HSE06 on r²SCAN geometries gives a Zn atom (neighbours O at 1.98, 2.00, 2.05 and 2.16 Å; H at 1.76 Å; nearest metal Ga at 3.05 Å; 1.76 Å from the defect) at interstitial H (charge 0; as H on metal; nearest metals Zn at 1.8 Å, Ga at 2.6 Å, Ga at 2.7 Å, Ga at 2.8 Å and Ga at 2.9 Å) in non-crystalline Ga-Zn oxide of metal composition Ga:Zn = 1:1 (remark: a learned potential made the glass; this form is never the stable one in HSE06) a s-projected atomic spin population (PAW sphere) of 0.002 electrons, a n$_p$↑ − n$_p$↓ within the atomic PAW sphere of 0.018 electrons and a d spin density integrated over the atom's PAW sphere of 0.057 electrons.
r²SCAN+rVV10 predicts that one K atom on a free-standing h-BN monolayer with a four-atom vacancy (one B atom plus its three nearest neighbors removed) (adsorption configuration, supercell of 68 atoms excluding the adatom) has a HOMO energy relative to the vacuum level on the atom's side of -2.04 eV and an E$_{LUMO}$ − E$_{vac}$ (atom side) of -1.72 eV.
RPBE predicts that Ta lattice-matched in-plane to an Au(100) substrate (remark: the same calculation in r2SCAN+rVV10 missed its lab check on wetting; a layer relaxed to another structure in this method) has an incremental formation energy per atom of layer 2 vs. unstrained bulk metal of -0.42 eV and an incremental formation energy per atom of layer 3 vs. unstrained bulk metal of 0.25 eV.
rev-vdW-DF2 gives a single S atom adsorbed on a free-standing 2H-WS$_2$ monolayer at +4% biaxial strain (remark: not checked against measurements) a neutral formation energy referenced to α-S of 1.13 eV, a formation energy of the neutral defect under W-rich conditions of 2.30 eV and a formation energy of the neutral defect under S-rich conditions of 1.13 eV.
ωB97M-V//PBE0-D3(BJ) predicts that gaseous Fe(Me-amd)3 (Me-amd: N,N'-dimethylacetamidinato) (remark: a ground state's spin is unsure) has a ground-state spin multiplicity (2S+1) of 6.
transition-state theory on optB88-vdW//r²SCAN+rVV10 predicts that tetrakis(tert-butoxo)hafnium adsorbed on a full inhibitor layer of butylphosphonic acid (bound by BuPO3H2 → PC4H10O3* + ½ H2; 5.4 per nm²), less one molecule per cell, on bare (110) face of tungsten (cell footprint 1.48 nm²) (remark: not checked against measurements; the reference layer relaxed to a lower form; with estimated vibrations) has a log10 of the first-order rate constant for molecular desorption in s⁻¹ at 150 °C of 8.6, a log10 of the first-order rate constant for molecular desorption in s⁻¹ at 250 °C of 10.9 and a log10 of the first-order rate constant for molecular desorption in s⁻¹ at 350 °C of 12.5.
PBE0-D3(BJ) predicts that the gas-phase reaction ZrF3(OH) → ZrF3 + OH has a R(Zr-O_LG) in the reactant, LG = leaving group of 1.897 Å, a cumulative Wiberg-Mayer bond order of the leaving ligand to the remaining fragment of 1.06, a relaxed force constant (1/compliance constant) of the scissile bond of 443 N/m, a sum of Bader atomic charges over the leaving ligand in the reactant of -0.64 e and a vertical bond dissociation energy, electronic energy only of 555 kJ/mol.
r²SCAN-D4//ωB97X-D3(BJ) predicts that gaseous RhCp(CO)(NMe3) (name: carbonyl(cyclopentadienyl)(trimethylamine)rhodium) (remark: not checked against measurements) has an ionisation energy (vertical) of 6.16 eV, an adiabatic ionization energy of 6.03 eV, an EA_adiab of 0.24 eV and a vertical detachment energy of the anion of 1.30 eV.
DFT-r2SCAN gives tetragonal Pd$_2$YSi$_2$ (space group I4/mmm) (relaxed using the r2SCAN functional) a ⟨v$_F$⟩ of 7.10 ×10⁵ m/s.
ωB97M-V/SMD//B3LYP-D4 predicts that silicon nitride Si-N scission by OH⁻ with N(CH$_3$)$_4$⁺ (aqueous, cluster model Si(NHSiH$_3$)$_2$(OH)-NHSiH$_3$) (associative mechanism, 3 additional explicit waters, preformed etchant complex at 1 mol/L) (remark: this method missed its lab check) has a relative Gibbs energy of the pre-reactive complex (25 °C, separated reactants as zero) of -16.4 kJ/mol, a Gibbs energy of activation Δ‡G for TS1 measured from the isolated reactants (formation of the Si-O bond, 25 °C) of 39.8 kJ/mol, a Gibbs free energy of the first intermediate (adduct) relative to the separated reactants at 25 °C of 12.4 kJ/mol, a ΔG‡(TS2, H transfer) measured from the separated reactants at 25 °C of 44.3 kJ/mol, a second-intermediate free energy referenced to the free reactants (adduct, 25 °C) of 38.8 kJ/mol and a product-complex free energy at 25 °C, referenced to the free reactants of -40.9 kJ/mol.
harmonic transition-state theory on RPBE//rev-vdW-DF2 gives the reaction SiH3OH* → SiH2OH* + H* on Ru/Si-terminated CsCl-type RuSi(110) (remark: it probably has a faster way to split) a log10 of the forward rate constant in s⁻¹ at 200 °C of 9.6, a log10 of the forward rate constant in s⁻¹ at 300 °C of 10.3, a log10 of the forward rate constant in s⁻¹ at 400 °C of 10.8, a log10 of the reverse reaction rate per site in s⁻¹ at unit coverages and 300 °C of 10.2 and a log10 of the reactive sticking probability at 300 °C of 0.0.
DFT-r2SCAN predicts that one B atom captured by the Ti monovacancy in cubic TiN (space group Fm-3m) (B adjacent to 3 N) (remark: not checked against measurements) has a vacancy trapping energy of interstitial boron neglecting zero-point energy (positive when trapping is favorable) of 3.93 eV and a vacancy trapping energy of interstitial boron with zero-point correction (positive when trapping is favorable) of 3.93 eV.